DFT results

* hexagonal GaYO3 in P63cm: DFT (r2SCAN) shear modulus 80 GPa, modulus of elasticity in tension 208 GPa
* In5AgRh6 in Cmmm, (021) surface: DFT (r2SCAN) E_vac − E_F 4.5 eV
* InZnAgTe3 in Cm: r2SCAN+rVV10 relative area of the most exposed facet family in the Wulff construction 36 %
* BiNaO2 in C2/c: r2SCAN+rVV10 density 7.28 g cm⁻³, energy above the convex hull of competing phases -34 meV atom⁻¹, cohesive energy (E_coh) 3.85 eV per atom
* SnInCuSe4 in I-4, temperature: 300, doping: 20: scattering in proportion to the density of states in r2SCAN with spin-orbit coupling Seebeck coefficient at 300 K and an electron concentration of 10²⁰ cm⁻³ with a scattering rate proportional to the density of states 2 uV/K, thermopower at p = 10²⁰ cm⁻³ and T = 300 K with a scattering rate proportional to the density of states 109 uV/K
* Mg4Cu8Ge4Te15S in Cm, (10-1) surface: DFT (r2SCAN) (remark: may be polar) E_surf 0.4 J m⁻²
* Pd5Fe3 in Cmmm, neutral iron vacancy, Fe-rich conditions: DFT (r2SCAN) formation energy E_f 1.2 eV
* RhScSb in F-43m: DFT (r2SCAN) E_form -1.1 eV per atom